Simulation summary

Formula; Case; Method; Remark; Quadrupole coupling C_Q of ⁷¹Ga [MHz]
amorphous InGaZnO4 (cooled at 270 K/ps); "Ga atom (bonded to 4 O; to 5 O without the defect; 2.28 Å from the defect) at an O vacancy (charge +2; the missing O was bonded to 1 In, 2 Ga and 1 Zn; nearest metals Ga at 2.1 Å, In at 2.2 Å, Ga at 2.3 Å, Zn at 2.4 Å and Ga at 3.6 Å)"; HSE06 on r2SCAN geometries; "such values missed their lab check; a learned potential made the glass; the sign means little, as η is near 1"; 18.1